Calculated properties

With rev-vdW-DF2, we obtain for CH2C(O)CHC(O)O adsorbed on the Cu(111) surface a shortest bond from adsorbate C to surface Cu of 2.15 Å, a shortest bond from adsorbate O to surface Cu of 2.00 Å, a longest C-C bond length within the adsorbate of 1.47 Å and a longest C-O bond length within the adsorbate of 1.33 Å.